DFT results

Ir5Sn7 (I4mm), (211) surface by learned potential, on a structure that it relaxed and DFT didn't => ML-potential ΔE$_{ads}$(CO) on the ML-relaxed, not DFT-relaxed, structure -2.16 eV
Hf$_{2}$CuSi$_{2}$(001) surface (C2/m) by learned potential, on a structure that it relaxed and DFT didn't => ML-potential ΔE$_{ads}$(CO) on the ML-relaxed, not DFT-relaxed, structure -0.99 eV